Computed values

Formula; Symmetry; Functional; Remark; Enthalpy of mixing ΔH_mix from the C2/c end members HAlTeO5 and HAlSeO5 [meV atom⁻¹]
H2Al2TeSeO10; #5; HSE06; doubtful: the cell and its end members may not have kept one structure; 6.271